DFT results

* monoclinic Sr2NaIO6 (space group No. 14), at 300 K: r²SCAN median free path of the heat carriers 24 nm, median velocity of the phonons responsible for heat conduction 2.8 km s⁻¹, median τ of heat-carrying phonons 8.6 ps
* CsCl-type CsBr (space group Pm-3m), at 300 K: r2SCAN+rVV10 median free path of the heat carriers 10 nm, median velocity of the phonons responsible for heat conduction 1.5 km s⁻¹, median τ of heat-carrying phonons 7.4 ps